DFT results

1. reaction Mo((CH3)3CN)2(N(CH3)2)2* + O* → Mo(CH3C(CH2)(CH3)N)((CH3)3CN)(N(CH3)2)2* + OH* on Mo(110) precovered with 9.1 O per nm², surface cell area 1.75 nm²: harmonic transition-state theory on RPBE//rev-vdW-DF2 (remark: the layer rearranges into a higher form than its reference, and a lower one may exist; may be too fast, as any rise to the separated fragments isn't counted) lg(kf/s⁻¹) at 200 °C, site-normalised, unit coverages -1.9, lg(kf/s⁻¹) at 300 °C, site-normalised, unit coverages 0.7, lg(kf/s⁻¹) at 400 °C, site-normalised, unit coverages 2.6
2. CH₃CC* → CH₂CC* + H* on Ru(0001): harmonic transition-state theory on optB88-vdW//rev-vdW-DF2 (remark: the same calculation in rev-vdW-DF2 missed its lab check on barriers) log10 kf(200 °C) in s⁻¹ 5.5, log10 kf(300 °C) in s⁻¹ 6.8, log10 kf(400 °C) in s⁻¹ 7.7, log10 of the backward rate constant in site⁻¹ s⁻¹ at 300 °C and unit coverages 7.7